Sc₃Rh₂In₃ (P-62m, hexagonal)
functional: HSE06
DOS within ~0.4 eV of EF: 0.474 states/eV per atom

Y₃LuCu₄C₄ (I-42m, tetragonal)
functional: LDA+SOC
DOS within ~0.4 eV of EF: 0.377 states/eV per atom

Co2HfSi2 (I4/mmm)
functional: MVS
DOS within ~0.4 eV of EF: 0.574 states/eV per atom

ZrNb₅Mo₁₀ (Imma, orthorhombic), middle one of the dopant pairs
functional: PBEsol
DOS within ~0.4 eV of EF: 0.618 states/eV per atom
pair association energy (negative favors association): 0.013 eV

Ca₃InNSb₂ (Immm, orthorhombic)
functional: r²SCAN
lattice constant a: 4.615 Å
b lattice parameter: 4.727 Å
cell length c: 15.92 Å

Hf2TiNi (P4/mmm)
functional: PBEsol
DOS within ~0.2 eV of EF: 1.027 states/eV per atom
Fermi velocity averaged over the Fermi surface: 2.846 10⁵ m/s
VRH shear modulus G: 53.05 GPa
E_VRH: 140.6 GPa
elastic constant C11: 220.4 GPa
elastic constant C12: 80.49 GPa

WRh₈, slab model of the (110) surface, ~11 Å thick ({100} of the parent cubic lattice)
functional: r²SCAN
work function φ: 4.80 eV

CrTi₂MoN₄ (P3m1, trigonal)
functional: MACE-MPA-0 (machine-learned potential)
E_form: -0.93 eV atom⁻¹

Sc₃Ir₆Al₂Ga₁₉ (C2, monoclinic), pair in the close arrangement
functional: PBEsol
remark: doubtful: the cells may differ in a second way, such as a distortion that only some of them made, so their differences needn't come from the stated change
pair association energy (negative favors association): -0.305 eV

Sr₂AgPdAu₈ (P-6m2, hexagonal)
functional: WC
remark: doubtful: it includes the strain energy of another functional's geometry
E_form: -0.46 eV atom⁻¹

orthorhombic AgInSe₂(010) surface, 8.5 Å thick film
functional: MACE-MPA-0 (machine-learned potential)
surface energy σ: 0.26 J/m²

Hf₂Pt₉Zn (P4/mmm, tetragonal), Au-for-Pt substitution (site 2 of 4), site fraction 1/18
functional: r²SCAN
lattice constant a: 3.985 Å
cell length c: 11.89 Å
⟨d⟩ from the doped site to its 12 NNs: 2.855 Å
volume change per atom: 0.663 %